Computed values

[PET-OMat-S (machine-learned potential)] BaZnS2 (R-3m) (remark: without LO-TO splitting): highest zone-center phonon frequency = 456 cm-1